Computed values

When the (110) surface of TaPtCuZn (space group F-43m) (8.7 Å film) is calculated with r2SCAN+D3(BJ)-ATM+SOC, the E_vac − E_F is 4.58 eV. When MnFeGe(0 1 0) (space group Pmmn) (3.8 Å film) is calculated with HSE06, the E_vac − E_F is 4.46 eV. We ran v2-sregTM on Sc₂Ni₆B(1 1 1) (space group Fm3̄m) (17.3 Å film) and found that its E_vac − E_F is 4.50 eV. When Cu₈In(1 1 0) (space group I4/mmm) (11.0 Å film) is calculated with PBEsol, the E_vac − E_F is 4.57 eV. We ran PBEsol on Cr₄SnS₈(0 0 1) (space group F4̄3m) (15.0 Å film) and found that its E_vac − E_F is 5.00 eV. When the (100) surface of La4Sn2O (space group I4/mmm) (9.6 Å film) is calculated with r2SCAN, the E_vac − E_F is 2.78 eV. We ran OFR2 on Ga₂Al₃O₈(1 0 0) (space group C2/m) (13.5 Å film) and found that its E_vac − E_F is 6.67 eV. We ran r2SCAN on Ta₃Mo₄(1 0 1) (space group I4/mmm) (9.5 Å film) and found that its E_vac − E_F is 3.67 eV.